Calculated properties

r²SCAN run on A15 V3Ge (space group Pm-3n, #223), uniaxial [110] strain of +1.5% finished: density of states within about 0.2 eV of the Fermi level = 1.373 states/eV per atom, energy relative to the unstrained cell = 0.875 meV/atom, uniaxial stress, positive in tension = 2.184 GPa
r²SCAN run on cubic Mn3Ga (space group Fm-3m), +2% biaxial strain in the (111) plane finished: density of states within about 0.2 eV of the Fermi level = 0.573 states/eV per atom, mean Fermi velocity = 4.139 10⁵ m/s, spin polarisation near the Fermi level = -6.82 %, largest spin moment on one atom = 3.744 μB [observed: unstrained Mn3Ga (D0_22, I4/mmm): ordered moment = 3.29 μB (for Mn, 2b site, total magnitude, tilted 21 deg from c-axis, neutron diffraction)]
LDA run on MnFe2Al3 (space group Cmmm, #65) finished: density of states within about 0.2 eV of the Fermi level = 0.987 states/eV per atom, spin polarisation near the Fermi level = -60.09 %, largest spin moment on one atom = 2.028 μB
SCAN+rVV10 run on InNbPt2 (space group P4/mmm, #123) finished: density of states within about 0.2 eV of the Fermi level = 0.588 states/eV per atom
AM05 run on Nb2Se3 (space group P21/m, #11), +4.5% [001]/[010] shear strain finished: density of states within about 0.2 eV of the Fermi level = 0.514 states/eV per atom
SOGGA run on Ca3Hg2As4 (space group C2/m, #12) finished: density of states within about 0.2 eV of the Fermi level = 0.137 states/eV per atom
TPSS run on ZrTaNb (space group P3m1, #156) finished: density of states within about 0.2 eV of the Fermi level = 1.432 states/eV per atom, mean Fermi velocity = 2.900 10⁵ m/s
GGA-PBEsol run on Ir2AlB (space group Cmcm, #63) finished: density of states within about 0.2 eV of the Fermi level = 0.255 states/eV per atom
HSE run on Ca2Au4AgSn3 (space group P-4m2) finished: density of states within about 0.2 eV of the Fermi level = 0.351 states/eV per atom
r²SCAN run on Ti3Ru2Cu (space group P4/mmm, #123), uniaxial [001] strain of +1.6% finished: density of states within about 0.2 eV of the Fermi level = 0.653 states/eV per atom, energy relative to the unstrained cell = 1.764 meV/atom, uniaxial stress, positive in tension = 2.791 GPa
GGA-PBEsol run on Bi2Se3 (space group R-3m, #166), at 2 GPa finished: density of states within about 0.2 eV of the Fermi level = 0.257 states/eV per atom
LDA run on TaCrIrNi (space group Pmmm) finished: density of states within about 0.2 eV of the Fermi level = 0.812 states/eV per atom, mean Fermi velocity = 3.820 10⁵ m/s, shear modulus (Hill average) = 140.8 GPa, Young's modulus (Hill average) = 364.7 GPa, largest spin moment on one atom = 0.000 μB, Poisson's ratio (Hill average) = 0.295
r²SCAN run on TiFe5 (space group F-43m, #216) (remark: doubtful) finished: density of states within about 0.2 eV of the Fermi level = 0.399 states/eV per atom, spin polarisation near the Fermi level = -39.64 %, shear modulus (Hill average) = 94.24 GPa, Young's modulus (Hill average) = 235.6 GPa, elastic constant C11 = 265.4 GPa, elastic constant C12 = 102.7 GPa
MGGAC run on Ta7Mo (space group C2/m, #12) finished: density of states within about 0.2 eV of the Fermi level = 1.047 states/eV per atom
LDA run on Ni2Cu3Ag3Al2 (space group Pm, #6) finished: density of states within about 0.2 eV of the Fermi level = 0.572 states/eV per atom, spin polarisation near the Fermi level = -5.65 %, largest spin moment on one atom = 0.080 μB
HSE run on ScPd6Ge2 (space group P-62m, #189) finished: density of states within about 0.2 eV of the Fermi level = 0.176 states/eV per atom
r²SCAN run on Ag3Cu (space group Pmmn) finished: density of states within about 0.2 eV of the Fermi level = 0.283 states/eV per atom
LDA run on WAs2 (space group C2/m, #12) finished: density of states within about 0.2 eV of the Fermi level = 0.382 states/eV per atom
GGA-PBEsol run on CaFeSi2 (space group Cmcm, #63), at 10 GPa finished: density of states within about 0.2 eV of the Fermi level = 0.722 states/eV per atom, largest spin moment on one atom = 0.000 μB
GGA-PBEsol run on TaRu4 (space group I4/m, #87) finished: density of states within about 0.2 eV of the Fermi level = 0.966 states/eV per atom
LDA run on Pb2NbO4 (space group I4/mmm), on the lattice of Ba2NbO4 finished: density of states within about 0.2 eV of the Fermi level = 0.395 states/eV per atom
LDA run on ZrTi2VC4 (space group C2/m), -1.2% biaxial strain in the (001) plane (remark: doubtful: the average over energy may be far from the value at the Fermi level itself, and can even change the other way) finished: density of states within about 0.2 eV of the Fermi level = 0.279 states/eV per atom
r²SCAN run on Sc2TiZnN (space group P4/mmm, #123) finished: density of states within about 0.2 eV of the Fermi level = 0.444 states/eV per atom
HSE run on MgScIr4 (space group F-43m, #216), using the MgYIr4 cell parameters finished: density of states within about 0.2 eV of the Fermi level = 0.690 states/eV per atom